First-principles data

Crystal; Symmetry; Case; Functional; Remark; Result
Ca3Ga5; Cmcm; electron carriers; r2SCAN with spin–orbit coupling; The undoped crystal's own electrons and holes change the coefficient by 10 μV/K or more up to 10²¹ per cm³ at 300 K, up to 10²¹ at 600 K and up to 10²¹ at 900 K, and the second set's often at heavier doping and lower temperature too. Those values, of which some even have their sign reversed, hang on the overlap, and on giving electrons and holes the same relaxation time. r2SCAN can close a real gap. HSE06 gives these bands no gap; "thermopower S with 1e+20 carriers/cm³ at 300 K 5 uV/K; thermopower S with 1e+21 carriers/cm³ at 300 K 8 uV/K"
AuLa4Ni; P2_1/m; Mössbauer signal from 197Au nuclei; DFT-r2SCAN; -; "ΔEQ(Au) 2.75 mm/s; EFG Vzz (Au) 24.6 ×10²¹ V/m²; ηQ(Au) 0.57"
Ge2HgS4; I4/m; -; r2SCAN+rVV10; -; "EFG Vzz (Hg) 2.25 ×10²¹ V/m²; ηQ(Hg) 0.00; abs(CQ) for Hg 21.0 MHz; highest Hg NQR frequency 10.5 MHz"
Mg3Si2Sr; C2/m; -; HSE06 with spin–orbit coupling; -; "intrinsic Seebeck coefficient at 300 K with DOS scattering -5 uV/K; intrinsic Seebeck coefficient at 900 K with DOS scattering 9 uV/K"